First-principles data

H interstitial near the Si(001) interface with HfO2, 7.9 Å into the Si from interface 2, the lower (001) face of Si against HfO2, bonded to 2 Si at charge +1, bonded to 1 Si at charge -1 by hybrid DFT (HSE06) (remark: one site in one model; its depth differs with its charge) -> net spin magnetic moment in charge state +1 0.00 μ_B, shortest interatomic distance from the H atom to a bonded neighbour, Si, charge state +1 1.593 angstrom, intrinsic atomic orbital (IAO) partial charge of H in charge state +1 -0.13 e
oxygen vacancy near the interface of silicon (110) with SiO2, within a-SiO2, 0.2 Å beyond interface 1, first shell of 2 Si by hybrid DFT (HSE06) (remark: one site in one model) -> net spin magnetic moment in charge state 0 0.00 μ_B, nearest Si–Si spacing across the vacancy for q = 0 2.43 angstrom
V_O–F complex near the a-Al2O3/a-InGaZn4O7 interface, 1.0 Å deep in a-InGaZn4O7, measured from interface 1 by hybrid DFT (HSE06) (remark: one site in one model) -> net spin magnetic moment in charge state +1 0.00 μ_B, shortest interatomic distance from the F atom to a bonded neighbour, Al, charge state +1 1.731 angstrom, intrinsic atomic orbital (IAO) partial charge of F in charge state +1 -0.60 e
oxygen vacancy with incorporated nitrogen near the interface of amorphous SiO2 on amorphous InGaZnO4, model 2, 0.5 Å deep in a-InGaZnO4, measured from interface 1 by hybrid DFT (HSE06) (remark: one site in one model) -> net spin magnetic moment in charge state +3 0.00 μ_B, shortest interatomic distance from the N atom to a bonded neighbour, O, charge state +3 1.404 angstrom, intrinsic atomic orbital (IAO) partial charge of N in charge state +3 -0.30 e
single HCl molecule on a pristine freestanding hexagonal SiO2 bilayer, in the physisorbed state by r²SCAN+rVV10 -> total spin magnetic moment 0.00 μ_B
vacant S site near the amorphous HfO2/monolayer WS2 interface, z = 1.5 Å into the ML WS2 from interface 1, site with 3 W nearest neighbours by HSE06+D3(BJ) (remark: one site in one model) -> net spin magnetic moment in charge state -2 0.00 μ_B, nearest W–W spacing across the vacancy for q = -2 2.84 angstrom
H interstitial near where Al2O3 meets the (0001) face of Al0.25Ga0.75N, 5.0 Å into the Al0.25Ga0.75N from interface 2, the N face, (000-1), of Al0.25Ga0.75N against Al2O3, bonded to 1 Ga + 1 N at charge +1, bonded to 1 Al + 2 Ga at charge -1 by hybrid DFT (HSE06) (remark: one site in one model) -> net spin magnetic moment in charge state +1 0.00 μ_B, shortest interatomic distance from the H atom to a bonded neighbour, N, charge state +1 1.008 angstrom, intrinsic atomic orbital (IAO) partial charge of H in charge state +1 0.24 e
vacancy of S beside a vacancy of S in the same plane in free-standing monolayer MoSSe (Janus 2H) by hybrid DFT (HSE06) (remark: the same atoms are lower as another defect; such sites, shapes and spins missed their lab check) -> net magnetic moment from spin at q = +1 1 μ_B, net magnetic moment from spin at q = 0 0.0 μ_B, net magnetic moment from spin at q = -1 1 μ_B, net magnetic moment from spin at q = -2 2 μ_B